Computed values

transition-state theory on r²SCAN+rVV10 gives the reaction [C8H20NSi]* + HfCl4 → Cl* + [C8H20NSi]HfCl3* at a full inhibitor layer of butyl(dimethylamino)dimethylsilane (bound by SiMe2(nBu)(NMe2) → SiC8H20N* + ½ H2; 2.0 per nm²) on W (110), bare (lateral cell area 1.48 nm², under 10 Pa of gas) (remark: not checked against measurements; from a constrained structure, not a true saddle; with estimated vibrations) a log10 of the prefactor of the reaction from the adsorbed state in s⁻¹ (250 °C) of 11.8 and a log10 of the rate constant of the reaction from the adsorbed state in s⁻¹ (250 °C) of 2.0.
transition-state theory on r²SCAN+rVV10 predicts that the reaction IMe → C5H8N2* (in which its C bonds to the surface's N; IMe = 1,3-dimethylimidazol-2-ylidene) on bare TiN(100) surface (lateral cell area 1.16 nm², under 10 Pa of gas) (remark: this method missed its lab check on sticking probabilities) has a log10 of the prefactor of the reaction from the adsorbed state in s⁻¹ (250 °C) of 12.2 and a log10 of the rate constant of the reaction from the adsorbed state in s⁻¹ (250 °C) of 4.3.
transition-state theory on r²SCAN+rVV10 predicts that the reaction HfCp(NMe2)3 → Hf(C5H5)(NMe2)2* + NMe2* (HfCp(NMe2)3 = (cyclopentadienyl)tris(dimethylamido)hafnium) at a full inhibitor layer of hexanethiol (bound by HexSH → C6H13S* + ½ H2; 5.7 per nm²) on Ru (0001), bare (lateral cell area 1.57 nm², under 10 Pa of gas) (remark: not checked against measurements; a structure isn't fully relaxed; a surface atom is drawn up, over an unknown barrier; from a constrained structure, not a true saddle; the inhibitors move aside, over an unknown barrier; with estimated vibrations) has a log10 of the prefactor of the reaction from the adsorbed state in s⁻¹ (250 °C) of 8.4 and a log10 of the rate constant of the reaction from the adsorbed state in s⁻¹ (250 °C) of -60.4.
transition-state theory on r²SCAN+rVV10 predicts that the reaction [C4H7O2]* + MoCl5 → Cl* + [C4H7O2]MoCl4* at a full inhibitor layer of butanoic acid (bound by nPrCOOH + OH* → C4H7O2* + H2O; 4.5 per nm²), less one molecule per cell, on OH-terminated amorphous Al₂O₃ (7.2 OH nm⁻²) (lateral cell area 1.11 nm², under 10 Pa of gas) (remark: not checked against measurements; an unconfirmed saddle; one patch of a glass that a learned potential made; the reference layer relaxed to a lower form; the slab has a lower form; with estimated vibrations) has a log10 of the prefactor of the reaction from the adsorbed state in s⁻¹ (400 °C) of 13.2 and a log10 of the rate constant of the reaction from the adsorbed state in s⁻¹ (400 °C) of -1.7.
transition-state theory on r²SCAN+rVV10 gives the reaction Ru(C5H5)* + H2 → RuH(C5H5)* + H* (with that H on an atom that held the fragment) on amorphous SiO2 with 4.1 OH per nm², carrying the product of O-H* + RuCp2 → O-Ru(C5H5)* + CpH (lateral cell area 1.45 nm², under 10 Pa of gas) (remark: not checked against measurements; one patch of a glass that a learned potential made; the precursor's own reaction is doubtful; the slab has a lower form) a log10 of the prefactor of the reaction from the adsorbed state in s⁻¹ (250 °C) of 12.6 and a log10 of the rate constant of the reaction from the adsorbed state in s⁻¹ (250 °C) of 4.6.
transition-state theory on r²SCAN+rVV10 gives the reaction [C5H7O2]* + HfCp(NMe2)3 → NMe2* + [C5H7O2]Hf(C5H5)(NMe2)2* (HfCp(NMe2)3 = (cyclopentadienyl)tris(dimethylamido)hafnium) at a full inhibitor layer of acetylacetone (enol) (bound by Hacac + OH* → C5H7O2* + H2O; 3.3 per nm²), less one molecule per cell, on amorphous HfO2 with 6.7 OH per nm² (1.19 nm² cell, gas at 10 Pa) (remark: not checked against measurements; a higher saddle may lie on the way; from a constrained structure, not a true saddle; one patch of a glass that a learned potential made; with estimated vibrations) a log10 of the prefactor of the reaction from the adsorbed state in s⁻¹ (250 °C) of 10.6 and a log10 of the rate constant of the reaction from the adsorbed state in s⁻¹ (250 °C) of -13.4.
transition-state theory on r²SCAN+rVV10 gives the reaction Hf(NMe2)4 → Hf(NMe2)3* + NMe2* (Hf(NMe2)4 = tetrakis(dimethylamido)hafnium) on OH-terminated amorphous Ta₂O₅ (4.7 OH nm⁻²) (lateral cell area 1.27 nm², under 10 Pa of gas) (remark: this method missed its lab check on sticking probabilities; crowded by its periodic images; one patch of a glass that a learned potential made; the slab has a lower form; with estimated vibrations) a log10 of the prefactor of the reaction from the adsorbed state in s⁻¹ (250 °C) of 12.2 and a log10 of the rate constant of the reaction from the adsorbed state in s⁻¹ (250 °C) of 7.7.
transition-state theory on r²SCAN+rVV10 predicts that the reaction MoCl5 → MoCl5* (between the inhibitors) at a full inhibitor layer of 1-hexyne (bound by BuCCH → C6H9* + ½ H2; 5.9 per nm²), less one molecule per cell, on Mo (110), bare (lateral cell area 1.54 nm², under 10 Pa of gas) (remark: not checked against measurements; from a constrained structure, not a true saddle; the adsorbed precursor is ionized, so this holds only at about one per cell; the top may be a constrained point on the way into the layer; with estimated vibrations) has a log10 of the prefactor of the reaction from the adsorbed state in s⁻¹ (400 °C) of 12.2 and a log10 of the rate constant of the reaction from the adsorbed state in s⁻¹ (400 °C) of 7.4.
transition-state theory on r²SCAN+rVV10 gives the reaction BuSH → SH* + C4H9* (BuSH = butanethiol) on Cu (110), bare (lateral cell area 1.08 nm², under 10 Pa of gas) (remark: this method missed its lab check on sticking probabilities; with estimated vibrations) a log10 of the prefactor of the reaction from the adsorbed state in s⁻¹ (250 °C) of 13.0 and a log10 of the rate constant of the reaction from the adsorbed state in s⁻¹ (250 °C) of 3.1.
transition-state theory on r²SCAN+rVV10 predicts that the reaction N-H* + HfCp(NMe2)3 → N-Hf(C5H5)(NMe2)2* + HNMe2 (HfCp(NMe2)3 = (cyclopentadienyl)tris(dimethylamido)hafnium) at a full inhibitor layer of butylamine (bound by BuNH2 → C4H11N*; 1.7 per nm²) on amorphous Si₃N₄ with 4.3×10¹⁴ cm⁻² NH₂ and 4.3×10¹⁴ cm⁻² NH (lateral cell area 1.16 nm², under 10 Pa of gas) (remark: not checked against measurements; an unconfirmed saddle; its edge-sharing tetrahedra may be unusually reactive; one patch of a glass that a learned potential made; the slab has a lower form; with estimated vibrations) has a log10 of the prefactor of the reaction from the adsorbed state in s⁻¹ (250 °C) of 10.4 and a log10 of the rate constant of the reaction from the adsorbed state in s⁻¹ (250 °C) of 0.4.
transition-state theory on r²SCAN+rVV10 predicts that the reaction [C5H13O2Si]* + Hf(NMe2)4 → NMe2* + [C5H13O2Si]Hf(NMe2)3* (Hf(NMe2)4 = tetrakis(dimethylamido)hafnium) at a full inhibitor layer of trimethoxy(propyl)silane (bound by Si(nPr)(OMe)3 + H* → SiC5H13O2* + CH4O; 2.3 per nm²) on hydroxylated monoclinic ZrO₂(1̄11) with 4.5 bridging OH nm⁻² (lateral cell area 1.33 nm², under 10 Pa of gas) (remark: not checked against measurements; from a constrained structure, not a true saddle; with estimated vibrations) has a log10 of the prefactor of the reaction from the adsorbed state in s⁻¹ (250 °C) of 7.1 and a log10 of the rate constant of the reaction from the adsorbed state in s⁻¹ (250 °C) of -29.8.